DFT results

Within GLLB-SC, Mo4Se3Te5 [Pm] is found to have a directionally averaged hole effective mass (harmonic mean) of 1.455 mₑ.
Al3Ga2P4As [R3m] was studied in LAK, where its directionally averaged hole effective mass (harmonic mean) equals 0.301 mₑ.